With r2SCAN, we obtain for Pd at the (11-21)[1-100] symmetric tilt grain boundary of hcp Ru (0.84 nm² per solute atom) (remark: this method missed its lab check) an E_seg,min (from a bulk Ru substitutional site, negative if bound) of -0.27 eV.